Simulation summary

## PdCr2Te6 in No. 162, -0.5% uniaxial deformation along [11-20]
DFT-HSE06 results
max. atomic spin moment ms: 3.157 Bohr magnetons

## Ba2HfOS3 in Immm, -1% biaxial strain in the (001) plane
DFT-r2SCAN results
atomic volume: 23.8 Å^3/atom